First-principles data

Compound  System  Functional  Remark  Quadrupole coupling C_Q of ⁷¹Ga [MHz]
amorphous InGaZnO4 (cooled at 270 K/ps)  Ga atom (bonded to 5 O; 3.77 Å from the defect) at an O vacancy holding two H (charge 0; as two H on metals; the missing O was bonded to 3 Zn; nearest metals Zn at 1.6 Å, Zn at 2.1 Å, Zn at 2.3 Å, Zn at 3.1 Å and In at 3.7 Å)  HSE06 on r²SCAN geometries  such values missed their lab check; a learned potential made the glass; the sign means little, as η is near 1  17.5